| crystal | symmetry | case | functional | specific surface energy [J/m²] |
|---|---|---|---|---|
| ZrTi2N3 | Immm | (010) surface, 8.8 Å film | PET-OMAD-S (machine-learned potential) | 1.3 |